Task: estimate the TASK result for ScCoBC (Pmm2) (SL with (m, n) = (1, 1)).
Answer: average DOS within approximately ±0.4 eV of the Fermi level 0.497 states/eV per atom

Task: estimate the MVS result for magnesium manganese selenide (MgMnSe2) (P4/mmm) (SL with (m, n) = (3, 3)) (remark: not the ground state).
Answer: net spin moment 1.25 μB per atom

Q: What does PET-OMat-S (machine-learned potential) give for HfTi6In intermetallic (P-6m2)?
A: The C44 is 20.47 GPa, the highest zone-center phonon frequency of the computed cell is 237.1 cm^-1, the νH is 0.393, the vL (polycrystal) is 4.370 km/s, the transverse acoustic velocity vT in polycrystalline form is 1.837 km/s and the ΘD (elastic) is 233.8 K.

Task: estimate the DFT-PBEsol result for Ni3Cu (Imm2).
Answer: average DOS within approximately ±0.4 eV of the Fermi level 1.411 states/eV per atom, spin polarisation near the Fermi level -51.60 % and max. atomic spin moment ms 0.506 Bohr magnetons

Q: What does r2SCAN+SOC give for TiW intermetallic (Pm-3m)?
A: The R at 589 nm is 44.06 %, the index of refraction n for 589 nm light is 2.532, the absorption index k at 589 nm is 2.373, the index of refraction n for 193 nm light is 0.963 and the absorption index k at 193 nm is 2.828.

Task: estimate the DFT-r2SCAN result for Ga4P2SbAs (Pm) (SL with (m, n) = (2, 2)).
Answer: average electron effective mass 0.17 m_e

Task: estimate the DFT-r2SCAN result for LaCuAuGaGe (Imm2) (SL with (m, n) = (1, 1)).
Answer: calculated density 9.186 g/cc, mean NN distance 2.681 angstrom, a 4.339 angstrom, unit cell dimension b 4.341 angstrom, lattice constant c 10.40 angstrom and avg. distance from Ge to its 5 NNs 2.553 angstrom

Task: estimate the PET-OMat-S (machine-learned potential) result for PdAuIn3 (P2/m) (1 + 1 superlattice).
Answer: atomic volume 22.0 Å³ per atom

Task: estimate the r2SCAN+SOC result for Ba3PtPd8 (R-3m).
Answer: average DOS within approximately ±0.4 eV of the Fermi level 0.618 states/eV per atom

Q: What does HSE06+D3(BJ) give for SnTeSe (P-3m1) (SL with (m, n) = (4, 4))?
A: The calculated Eg is 0.00 eV.

Task: estimate the DFT-r2SCAN result for Ni2CuAuSn8 intermetallic (P4/mmm) (SL with (m, n) = (1, 1)).
Answer: atomic volume 21.9 Å³ per atom

Task: estimate the DFT-r2SCAN result for ordered RuSi0.5Ge0.5 (R-3m) (SL with (m, n) = (2, 2)).
Answer: formation energy from the elements -0.42 eV atom⁻¹

Task: estimate the DFT-r2SCAN result for hafnium vanadium nickel germanide (HfVNi2Ge2) (Pmm2) (SL with (m, n) = (1, 1)) (remark: doubtful: two programs disagree under PBEsol).
Answer: absorption index k at 589 nm 2.705

Q: What does mBEEF give for Y4Zn2MgAl intermetallic (P4/mmm) (SL with (m, n) = (2, 2)) (remark: doubtful: it includes the strain energy of another functional's geometry)?
A: The formation energy from the elements is -0.35 eV atom⁻¹.

Task: estimate the Stillinger-Weber (force field) result for Hg2Cd2S2TeSe (R3m) (SL with (m, n) = (2, 2)).
Answer: atomic volume 27.7 Å³ per atom

Task: estimate the PET-MAD-S 1.6 (machine-learned potential) result for PdAuSn8 intermetallic (P2/c) (SL with (m, n) = (2, 2)).
Answer: Voigt–Reuss–Hill shear modulus 18.75 GPa, Young's modulus (Voigt–Reuss–Hill average) 50.48 GPa, νH 0.346, vL (polycrystal) 3.085 km/s, transverse acoustic velocity vT in polycrystalline form 1.498 km/s and ΘD (elastic) 171.6 K